crystal  space group  case  theory  result
Bi1 Ga1 Sn2  R3m, #160  (11-20) face  r²SCAN+rVV10  γ_surf 0.67 J/m²
Ge(SeO3)2  P21/c  (011) surface  r2SCAN meta-GGA  semilocal EA 3.27 eV; ionization energy (IE) calculated with a semilocal XC functional 7.96 eV
ordered Mg0.5Cd0.5O  R-3m, #166  -  a fit to the RPA's screening (on r²SCAN's bands)  range-separation parameter of the model dielectric function 1.44 Å⁻¹
Ni2AuAl  P4/mmm  (212) surface, no spin  r2SCAN meta-GGA  work function Φ 4.75 eV